Computed values

beta-silicon nitride, H–Ge complex (H_i–Ge_Si), charge 0, spin 1/2, about Cs symmetry, nucleus: N with 3 Si at 1.74 Å, 3.61 Å from the atom with the most spin by r2SCAN on HSE06 geometries (remark: this charge is never the stable one; in a test radical the isotropic part was over 25% off the all-electron value) => a_iso(¹⁴N) 2.24 MHz, nitrogen-14 anisotropic hyperfine parameter (A∥ − a)/2 1.09 MHz